Computed values

[r2SCAN meta-GGA] Ir1 O12 Y6 [R-3]: mean phonon frequency ⟨ω⟩ for Y atoms = 190 1/cm, mean phonon frequency ⟨ω⟩ for Ir atoms = 198 1/cm, mean phonon frequency ⟨ω⟩ for O atoms = 417 1/cm